Computed values

Cs2NaSbSe4 (I-42m); PBEsol; compression modulus 15 GPa
RuNiCuGa (F-43m); rVV10; compression modulus 177 GPa
Al3CuIn2Y3 (P-62m); PBEsol; compression modulus 79 GPa
Au3PdPt2 (P-3m1); EAM (force field); compression modulus 189 GPa
Al4IrNi2Rh (Pmm2); MACE-MPA-0 (machine-learned potential); compression modulus 195 GPa
NaLi4NBr2 (R-3m); MACE-MPA-0 (machine-learned potential); compression modulus 36 GPa
Al3GaAsSb3 (Pmm2); PBEsol; compression modulus 56 GPa
BrLa2O4Sm (P4/mmm); MACE-MPA-0 (machine-learned potential); compression modulus 55 GPa
Al4Ga3SiSr2 (P-4m2); PBEsol; compression modulus 61 GPa
Mo4SSe6Te (Cm); rVV10; compression modulus 49 GPa
SbCrF6 (R-3); PBEsol; compression modulus 13 GPa
CaNbP2 (R-3m); PET-OMAD-S (machine-learned potential); compression modulus 98 GPa
Ba2Cl2O2Zn (C2/m); SevenNet-l3i5 (machine-learned potential); compression modulus 34 GPa
BeMgSe6Zn4 (P3m1); PET-OMat-S (machine-learned potential); compression modulus 55 GPa
Al2GaPSb2 (Imm2); PBEsol; compression modulus 61 GPa
Ga2Ge2O7 (Fd-3m); PBEsol; compression modulus 219 GPa